First-principles data

formula & symmetry & functional & result \\
\hline
Cu$_3$ZnFe$_4$O$_{12}$ & No. 204 & r2SCAN+U & volume-normalised absorption cross-section of a small spherical particle in water over 400–700 nm 14 μm²/μm³; volume-normalised absorption cross-section of a small spherical particle in water over 700–1350 nm 7.9 μm²/μm³ \\
La$_3$GdHf$_4$O$_{14}$ & No. 166 & r2SCAN shifted to the HSE06 gap & photon energy hν at the 1 per micron onset of direct absorption 5.93 eV; calculated blueshift of the absorption onset from the bandgap 0.24 eV; photon energy hν at the 10 per micron onset of direct absorption 6.84 eV; direct absorption coefficient at 589 nm 0.00 per μm; ideal solar cell efficiency η (thickness L = 0.5 μm, direct absorption) 0.0 % \\
C$_6$H$_{13}$NO$_4$ & No. 13 & r2SCAN+rVV10 & modulus of rigidity (G) 7.8 GPa; E-modulus 20.0 GPa; ν 0.28; mass density 1.26 g cm⁻³; bulk modulus (K) 11.0 GPa; elastic anisotropy (universal index) 12 \\
PtV2Te6 & C2/m & r2SCAN+rVV10 & average net Bader charge per Pt atom -0.43 e; average net Bader charge per V atom 1.11 e; average net Bader charge per Te atom -0.30 e \\
C$_6$H$_{14}$O$_9$ & No. 15 & r2SCAN+rVV10 & m*$_{DOS}$ (electrons) 9.3 mₑ; conduction band effective density of states N$_c$ at 300 K 7.1e+20 cm^-3; energy offset of the second conduction band from the first 0.00 eV; hole effective mass 6.2 mₑ; DOS effective mass m*$_{DOS}$ (holes) 5.5 mₑ; effective density of states in the valence band at 300 K 3.3e+20 cm^-3 \\
BaNi3V2O8(OH)2 & R-3m & r2SCAN+U & conduction-band effective mass 12.00 mₑ \\
Tl$_3$Ac$_2$BiS$_6$ & No. 12 & r2SCAN+rVV10 & n(Ac 6d) per atom summed over filled states 1.8; n(Ac 5f) per atom summed over filled states 0.5; occupied Ac 5f band center relative to the valence band maximum -3.16 eV; n(S 3p) per atom summed over filled states 4.6; occupied S 3p band center relative to the valence band maximum -2.00 eV \\
Mg$_4$Au$_5$Ge & No. 123 & DFT-r2SCAN & volume-normalised absorption cross-section of a small spherical particle in water over 400–700 nm 10 μm²/μm³; volume-normalised absorption cross-section of a small spherical particle in water over 700–1350 nm 2.2 μm²/μm³ \\
Y$_3$Rh$_2$Pd & No. 123 & DFT-r2SCAN & average volume per atom 20.4 Å³/atom \\
Pd5Sn & C2/m & DFT-r2SCAN & C11 249 GPa; C12 158 GPa; C13 124 GPa; C22 214 GPa; C23 146 GPa; C33 249 GPa \\
Y$_4$BiSe$_2$ & No. 63 & r2SCAN+rVV10 & λ at the reflectance dip 450 nm; reflectivity at the dip 29 % \\
Tl$_3$Mg$_2$SnCl$_9$ & No. 164 & DFT-HSE06 & calculated bandgap energy 3.89 eV \\
Ga3Sn4 & C2/m & DFT-r2SCAN & density of states at the Fermi level with spin-orbit coupling 0.45 per eV per atom \\
LaCuMg$_2$S$_4$ & No. 63 & DFT-r2SCAN & average net Bader charge per La atom 1.89 e; average net Bader charge per Cu atom 0.45 e; average net Bader charge per Mg atom 1.71 e; average net Bader charge per S atom -1.44 e \\
SrAl$_2$O(BO$_3$)$_2$ & No. 167 & r2SCAN shifted to the HSE06 gap & n(0) 1.52; electronic part of the relative permittivity (ε$_{el}$) 2.32; RI at 589 nm 1.53; long-wavelength refractive-index anisotropy 0.042; Δn at 589 nm 0.044; Abbe no. 72 \\
Ti$_4$Rh$_2$Zn$_3$ & No. 12 & DFT-r2SCAN & formation energy -0.43 eV/atom \\